Sn3SiGe (R3m) was studied in r²SCAN, where its ρ<sub>calc</sub> equals 5.158 g cm⁻³, its avg. NN distance r<sub>NN</sub> equals 2.605 Å, its a-axis length equals 4.367 Å, its unit-cell parameter c equals 53.44 Å, its mean interatomic distance between germanium and its 4 nearest neighbouring atoms equals 2.632 Å and its mean interatomic distance between silicon and its 4 nearest neighbouring atoms equals 2.613 Å. Within AM05, Cd1 Mg1 S1 Te1 (#8) is found to have a volume of 28.4 A^3/atom.